DFT results

| Crystal | Symmetry | Case | Theory | Remark | Result |
|---|---|---|---|---|---|
| gas-phase dissociative electron attachment e⁻ + TiCl3(SMe) → TiCl2(SMe)⁻ + Cl | - | - | ωB97M-V//ωB97X-D3(BJ) | not checked against measurements; unsure, as CCSD(T) disagrees | thermochemical threshold E_th(0 K) 1.85 eV |
| Nb2Be17 | R-3m, #166 | r²SCAN geometry | r2SCAN meta-GGA | - | average Fermi velocity 6.12 ×10⁵ m/s |
| gaseous PGMEA | - | name: 1-methoxy-2-propyl acetate | ωB97M-V//ωB97X-D3(BJ) | - | IP_vert 9.91 eV |
| the gas-phase reaction BH2F → BF + H2 | - | - | r²SCAN-D4//PBE0-D3(BJ) | not checked against measurements | molar reaction enthalpy at 298 K 223.4 kJ/mol |
| non-crystalline Ga-Zn oxide of metal composition Ga:Zn = 2:1 | - | O atom (bonded to 2 Ga and 2 Zn; to 1 Ga and 2 Zn without the defect; 3.93 Å from the defect) at interstitial H (charge -1; as H on metal; nearest metals Zn at 1.7 Å, Zn at 1.8 Å, Zn at 1.9 Å, Ga at 3.1 Å and Ga at 3.5 Å) | HSE06 on r²SCAN geometries | such values missed their lab check; a learned potential made the glass; usually not the lowest form at this charge; includes a lasting rearrangement of the glass | NQCC C_Q for ¹⁷O 2.97 MHz |
| Si(111) slab whose topmost Si atoms each carry one H | - | reaction Si-H* + GaMe3 → Si-GaMe2* + CH4 (ligand exchange on a hydrogen-ended surface), 1.15 nm² supercell | r²SCAN+rVV10 | - | final-state Ga–Si bond length (new bond) 2.41 Å |
| non-crystalline In-Zn oxide of metal composition In:Zn = 1:1 | - | Zn atom (bonded to 4 O; 3.21 Å from the defect) at interstitial H (charge -1; as a hydroxyl; nearest metals In at 2.3 Å, In at 2.7 Å, Zn at 2.8 Å, In at 2.8 Å and Zn at 3.0 Å) | r2SCAN meta-GGA | not checked against measurements; a learned potential made the glass; it may ionize in a larger cell; metals trap two of the electrons, and in HSE06 such forms are almost never as stable as charge +1; includes a lasting rearrangement of the glass; without the cell's charged background, about 0.2 eV higher per unit of positive charge; with the core hole its sign may differ | initial-state zinc 1s core-electron binding energy minus its mean value in the film without defects -0.01 eV; initial-state contribution to the Zn 1s binding energy shift, referenced to the same atom with no defect present 0.09 eV |
| a-Ga2O3 | - | O atom (bonded to 3 Ga; 3.76 Å from the defect) at an O vacancy holding one H (charge +1; as H on metal; the missing O was bonded to 4 Ga; nearest metals Ga at 1.8 Å, Ga at 2.1 Å, Ga at 2.2 Å, Ga at 2.3 Å and Ga at 3.4 Å) | r2SCAN meta-GGA | not checked against measurements; a learned potential made the glass; without the cell's charged background, about 0.2 eV higher per unit of positive charge; with the core hole its sign may differ | initial-state oxygen 1s core-electron binding energy minus its mean value in the film without defects -0.30 eV; initial-state contribution to the O 1s binding energy shift, referenced to the same atom with no defect present 0.07 eV |
| α-quartz SiO2 | P3221, #154 | copper–boron defect pair (Cu_i–B_Si), charge -1, spin 1/2, about C2 symmetry, nucleus: O with 2 Si at 1.60 to 1.71 Å, 2.57 Å from the atom with the most spin, mean of 2 alike | HSE06 hybrid DFT | this charge is never the stable one | p-orbital spin population in the atom's PAW sphere 0.112 electrons |
| bare molybdenum(110) | - | reaction [C2H3O]* + Hf(NMe2)4 → NMe2* + [C2H3O]Hf(NMe2)3* (Hf(NMe2)4 = tetrakis(dimethylamido)hafnium) at a full inhibitor layer of acetic acid (bound by AcOH → C2H3O* + O* + ½ H2; 3.9 per nm²), 1.54 nm² periodic slab, gas held at 10 Pa | transition-state theory on optB88-vdW//r²SCAN+rVV10 | not checked against measurements; with estimated vibrations | log k (base 10, k in s⁻¹) for the surface reaction from the adsorbed state at 250 °C 0.9 |
| initially bare amorphous InGaZnO4, after adsorbing 7.7 HBr per nm² | - | 1.16 nm² cell | r²SCAN+rVV10 | a rebuilt layer, which a real surface needn't reach; one patch of a glass that a learned potential made | mean net atomic charge (Bader) before modification, surface Zn that gains 1 added Br neighbours 1.30 e; average Bader charge on surface Zn atoms with 1 added Br, after surface modification 1.25 e; initial mean bond distance to back-bonded O neighbors, intact bonds, for surface Zn that takes up 1 added Br 1.929 Å; avg. Zn-O back bond length, modified surface, intact bonds, surface Zn with 1 added Br 1.946 Å |
| hydroxylated m-HfO2(001) with 7.6 bridging OH groups per nm² | - | reaction O-H* + (O)2HfCl2* → (O)3HfCl* + HCl (later ligand exchange; following O-H* + HfCl4 → O-HfCl3* + HCl and then O-H* + O-HfCl3* → (O)2HfCl2* + HCl; the grafted Hf is bonded to three O of the surface; one surface proton has also moved), 1.06 nm² surface cell | transition-state theory on ωB97M-V//r²SCAN+rVV10 | r2SCAN+rVV10 missed its lab check on barriers; may be largely strain; the products lie above the transition state; the saddle may be that of another motion | log10 k (k in s⁻¹) at 100 °C -6.7; log10 k (k in s⁻¹) at 200 °C -2.3; log10 k (k in s⁻¹) at 300 °C 0.6; log10 k (k in s⁻¹) at 400 °C 2.6 |
| amorphous Si3N4 with 4.3 NH2 and 4.3 NH per nm² | - | etch step (*N)3Si(NH2) + HF(g) + H2O(g) → (*N)3SiF + H2O(g) + NH3(g) (HF replacing NH2, with H2O as the proton's relay), at the Si that starts bonded to N at 1.73, N at 1.73, N at 1.79 and N at 1.79 Å, whose 1.73 Å bond breaks, 1.16 nm² cell | RPBE//r²SCAN+rVV10 | not checked against measurements; one patch of a glass that a learned potential made; one site of one small amorphous model; the surface is metastable, as it has a lower form | pre-reaction coadsorption energy of the two molecules (negative values indicate binding) -1.02 eV |
| Co(cyclo[CCHCHCHCH])(CO)2 adsorbed on Co/Si-terminated CoSi(100) | - | - | RPBE//rev-vdW-DF2 | the same calculation in rev-vdW-DF2 missed its lab check; some starts fell apart, so it may be short-lived | E_f (vs. Co(s), CH4(g), H2O(g), H2(g)) 9.65 eV |
| aqueous cleavage of the Zn-O bond of Zn(OH)(H2O)2-OIn(OH)2(H2O) (a cluster model of an oxide of In, Ga, Zn or Sn, such as IGZO or ITO) by acid hydrolysis with H3O⁺ | - | hydrolytic pathway, 1 M etchant, 3 added explicit waters | ωB97M-V/C-PCM//B3LYP-D4 | this method missed its lab check; the change with temperature is unreliable; the metal has fewer neighbors than in many solids, so may react far more easily than its film; the metal may hold too few waters; ωB97M-V's barriers on metals are below measured ones; forms with a further bridge, which can be much lower, were left out | per-bond log10 TST rate (rate in s⁻¹) for 1 M etchant at T = 80 °C 7.6; per-bond log10 TST rate (rate in s⁻¹) for 1 M etchant at T = 160 °C 8.4 |
| non-crystalline Ga-Zn oxide of metal composition Ga:Zn = 1:1 | - | H atom (neighbours Zn at 1.72 Å (which has 5 O), Zn at 1.81 Å (4 O); nearest O at 2.49 and 2.53 Å) with the most spin in its sphere at interstitial H (charge 0; as H on metal; nearest metals Zn at 1.7 Å, Zn at 1.8 Å, Ga at 3.2 Å, Ga at 3.3 Å and Ga at 3.3 Å) | r2SCAN meta-GGA | a learned potential made the glass; the structure isn't a minimum in HSE06; this form is never the stable one in HSE06 | s-like net spin within the atom's PAW radius 0.186 electrons |
| polar orthorhombic (Pca21) HfO2 with Ta on 3.12% of the cation sites and N on 1.56% of the anion sites | - | zero stress, one Hf31TaO63N SQS supercell, coherent switching path through the t-phase | r²SCAN+rVV10 | not checked against measurements | switching barrier E_b 85.8 meV per formula unit; total energy change on polarization reversal with the dopant configuration frozen -0.3 meV per formula unit; spontaneous polarization P_s (half the switched charge along c) 54.0 μC/cm2 |
| the gas-phase dissociative electron attachment e⁻ + MoBr2 → MoBr + Br⁻ | - | - | CCSD(T)//ωB97X-D3(BJ) | not checked against measurements | thermochemical threshold E_th(0 K) 0.02 eV |
| bare cobalt(0001) | - | bis(ethylcyclopentadienyl)ruthenium adsorbed on a full inhibitor layer of (dimethylamino)trimethylsilane (bound by SiMe3(NMe2) → SiC5H14N* + ½ H2; 2.0 per nm²), 1.47 nm² supercell | rev-vdW-DF2//r²SCAN+rVV10 | not checked against measurements | E_ads of the molecule (negative = bound) -0.79 eV |
| polar orthorhombic (Pca21) Hf0.5Zr0.5O2 with La on 3.12% of the cation sites, Sc on 3.12% of the cation sites and compensating vacancies on 1.56% of the O sites | - | stress-free, one quasi-random Hf15Zr15LaScO63 cell, uniform polarization reversal with the polar and spacer layers swapping roles | GGA-PBEsol | not checked against measurements | total energy change on polarization reversal with the dopant configuration frozen 15.4 meV per formula unit; spontaneous polarization P_s (half the switched charge along c) 48.9 μC/cm2 |
| 3L-MoS2 with AbA/CaC/AbA stacking order | - | stacking written from the bottom layer up, anion sites capitalized | HSE06 on r²SCAN+rVV10 geometries | not checked against measurements | difference in mean electrostatic potential at the atomic sites (layer 2 minus layer 1, counted from the bottom) 55.6 mV; difference in mean electrostatic potential at the atomic sites (layer 3 minus layer 2, counted from the bottom) -55.6 mV |
| NiSi(010) (clean surface, Pnma indexing, b = shortest axis) | - | Al atom (bonded to 3 H and N, and to 2 Ni and Si of the surface) of intact adsorbed AlH3(NMe3), 0.89 nm⁻² coverage | RPBE ΔSCF on r²SCAN+rVV10 geometries | its lab check passed, but had no case like this; the thin slab distorts; the surface is metastable, as it has a lower form; its calibration, in a metal, may not carry over; at best metastable, as a reacted form is lower | binding energy of the Al 2p3/2 photoemission line (zero at the Fermi level, calibrated using one measured line) 73.85 eV |
| clean (110)-oriented RuAl surface | - | surface Ru atom (bonded to 6 Al and 4 Ru, and to Si of the adsorbate; 0.1 Å above the adsorbate-free surface's top heavy atom; one of 2 alike) beside reacted SiCl2 (split into ClSi (on Al and Ru) and Cl (on Al and Ru)), 1.00 nm⁻² coverage | PBEsol ΔSCF on r²SCAN+rVV10 geometries | its lab check passed, but had no case like this; other products may be lower | ΔE_B(Ru 3d5/2) relative to the substrate line 0.13 eV |
| theta-Al2O3 | - | fluorine atom occupying an oxygen lattice site, charge 0, spin 1/2, on the O site with 3 Al at a mean 1.79 Å, about Cs symmetry, nucleus: Al with 3 O at 1.75 to 1.81 Å and 1 F at 1.97 Å, with the most spin, mean of 2 alike | DD-PBE0 on HSE06 geometries | this charge is never the stable one; the isotropic part lacks core polarization | isotropic ²⁷Al HFCC 525 MHz; axial hyperfine coupling constant b of ²⁷Al with A∥ = a + 2b 27.8 MHz |
| gaseous Zn(CH2tBu)Cl | - | name: chloro(neopentyl)zinc | ωB97X-D3(BJ) | - | center-to-ligand Zn-C separation 1.939 Å; Zn–Cl interatomic distance 2.110 Å; carbon–zinc–chlorine angle 179 ° |
| O/Ru(0001) with 7.9 O atoms nm⁻² adsorbed on the originally clean surface | - | 0.76 nm² surface cell | r²SCAN+rVV10 | - | n_bb,broken per simulation cell 0.0 |
| antiferrodistortive SrTiO3 | - | hydrogen–vacancy defect pair (H_i–Vac_Sr), charge -1, atom: O with 1 H at 0.97 Å, 2 Ti at 2.11 Å and 2 Sr at 2.78 to 2.80 Å, 1.0 Å from the defect | HSE06 ΔSCF on r²SCAN geometries | such values missed their lab check | ΔE_B(O 1s) relative to the same site in the perfect lattice 2.10 eV; ΔE_B(O 1s) relative to the perfect-crystal O site average 2.09 eV |
| SiClF2 adsorbed on RhSi(011) (MnP type, b < a < c setting) with Si termination | - | - | rev-vdW-DF2 | this method missed its lab check; some starts fell apart, so it may be short-lived | formation energy relative to HF(g), SiH4(g), HCl(g) and H2(g) -4.48 eV |
| the gas-phase dissociation SbF4 → SbF3 + F | - | - | r²SCAN-D4//ωB97X-D3(BJ) | not checked against measurements | bond dissociation energy at 0 K 1.88 eV |
| freestanding GaN thin film with (10-10) orientation and 6 cation layers derived from the wurtzite structure (P63mc) | - | 2×1 slab, coverage of 2 HCl per 33 Å² on each face | r²SCAN+rVV10 | not checked against measurements | distance between cation planes 1 and 2, counting inward from the surface (average of top and bottom faces) 2.765 Å; distance between cation planes 2 and 3, counting inward from the surface (average of top and bottom faces) 2.755 Å; distance between cation planes 3 and 4, counting inward from the surface (average of top and bottom faces) 2.755 Å |
| oxygen-deficient, aluminum-doped HfO2 in the polar Pca21 structure (compensating vacancies on 1.56% of O sites, dopants on 6.25% of cation sites and filling adjacent cation layers one by one along the c axis) | - | fully relaxed Hf30Al2O63 supercell | r2SCAN meta-GGA | not checked against measurements | calculated E_gap (counting any defect levels) 4.72 eV |
| intermediate in the aqueous oxidation of the Si-Si bond of Si(OH)2F-SiH3 (a cluster model of silicon) by HO2⁻ | - | 3 further explicit waters, etchant at 1 mol/L, multistep oxidation; at this point: adduct | ωB97M-V/SMD//B3LYP-D4 | - | Si-Si WBO (bond to leaving group) 0.84; intrinsic atomic orbital (IAO) charge on the Si center 1.57 e; IAO atomic charge on the departing Si atom 0.26 e |